Computed values

an O vacancy near the interface of SiO2 on Si(110) (2.4 Å into the amorphous SiO2 from interface 1, at a site bonded to 2 Si) was studied in DFT-r2SCAN (remark: one site in one model; shallow levels aren't counted), where its stable charge across the gap of Si equals 0.00 e. Within DFT-HSE06, C on Si's site near the interface of Si3N4 on Si(001) (3.8 Å into the Si from interface 1) (remark: one site in one model; shallow levels aren't counted) is found to have a stable charge across the gap of Si of 0.00 e. Within DFT-r2SCAN, a Si dangling bond (backed by two Si and one O) with added F near the interface of Al-doped HfO2/SiO2 on Si(001) (0.5 Å deep in Si, interface 4, bottom Si(001)/SiO2 interface) (remark: one site in one model; shallow levels aren't counted; a lower structure may be missing) is found to have a stable charge across the gap of Si of 0.00 e.